Calculated properties

Sn on Hf's site next to W on Hf's site in monoclinic HfO2 in P21/c (charge -1, spin 1/2, about C1 symmetry, nucleus: O with 3 Hf at 2.12 to 2.19 Å and 1 Sn at 2.33 Å, 5.57 Å from the atom with the most spin) was studied in HSE (remark: this charge is never the stable one; may be spin-contaminated), where its principal ¹⁷O hyperfine value (smallest in size) equals 85.6 MHz, its principal ¹⁷O hyperfine value (middle in size) equals 86.0 MHz, its principal ¹⁷O hyperfine value (largest in size) equals 118 MHz and its core-polarization part of the isotropic ¹⁷O hyperfine coupling equals -7.76 MHz.